formula, space group, case, method, remark, defect formation energy of the 0 charge state for EF at the valence band edge [eV], defect formation energy of the -1 charge state for EF at the valence band edge [eV]
NaKS, Pnma, "missing K atom (VK), in the growth that favours it most", r2SCAN with HSE06 band edges, further charges may be stable, 1.02, 1.95